BaBi₂ (Fd3̄m, #227) by r2SCAN+SOC (remark: doubtful) -> energy relative to the P21/m structure 167.4 meV/atom
AlBrS (C2/m, #12) by LDA (remark: doubtful: it includes the strain energy of another functional's geometry) -> energy relative to the P21/m structure -11.00 meV/atom
CuLa₂Ni (P4/mmm, #123) by vdW-DF2 (remark: doubtful: it includes the strain energy of another functional's geometry) -> energy relative to the P21/m structure 87.47 meV/atom
CaSnS2 (P4/nmm), started as Pmn21 by r²SCAN -> energy relative to the P21/m structure 0.00 meV/atom